orthorhombic Sc2 Se2 Te1 in #71
functional: HSE06
Hill-averaged shear modulus GH: 29.96 GPa
E_VRH: 73.94 GPa
polycrystalline Poisson's ratio ν (Hill average): 0.234
longitudinal wave velocity of the polycrystalline aggregate: 4.320 km s⁻¹
transverse elastic wave velocity in the polycrystal: 2.546 km s⁻¹
ΘD (elastic): 280.1 K

NbOBr3 in P-421m, neutral Br vacancy (1-fold site), 40-atom cell, from the pure elements
functional: r2SCAN+rVV10
remark: doubtful: it includes the strain energy of another functional's geometry
E_form: 2.33 eV

(110) cubic Y-Pd-Ga compound Y2PdGa surface in #225, 9.9 Å thin film
functional: LDA
specific surface energy: 1.09 J/m^2

tetragonal YFe4Si2 (yttrium iron silicide) in #136
functional: HSE06
near-Fermi-level density of states (DOS, window half-width ≈ 0.4 eV): 0.383 states/eV per atom
degree of spin polarisation around EF: -16.09 %
max. atomic spin moment ms: 2.795 μ_B

NbV2C2 in R-3m, (11-20) surface, 6.0 Å film
functional: HSE03
calculated E_gap: 0.00 eV

(110) tetragonal Mg-Sc-Zn compound Mg4ScZn5 surface in #123, 9.2 Å thin film
functional: LDA
remark: doubtful: the cells may differ in a second way, such as a distortion that only some of them made, so their differences needn't come from the stated change
near-Fermi-level density of states (DOS, window half-width ≈ 0.2 eV): 0.490 states/eV per atom

Ga2Ge2O7 in C2/m
functional: PBEsol
transverse elastic wave velocity in the polycrystal: 3.275 km s⁻¹
ΘD (elastic): 486.9 K

tetragonal BaPtIrGe2 (barium platinum iridium germanide) in #119, neutral Ir interstitial, 25-atom host supercell
functional: r2SCAN
near-Fermi-level density of states (DOS, window half-width ≈ 0.4 eV): 0.334 states/eV per atom